DFT results

According to HISS, substitutional B_Si near the interface of Si3N4 with an Si(001) substrate (at a depth of 3.8 Å in the Si from interface 1) (remark: one site in one model; shallow levels aren't counted) has a stable charge state throughout the Si band gap of -1 e. According to r2SCAN meta-GGA, interstitial O near the interface of SiO2 on Si(001) (7.0 Å into the Si from interface 1, bonded to 2 Si at charge 0) (remark: one site in one model; shallow levels aren't counted) has a stable charge state throughout the Si band gap of 0.00 e.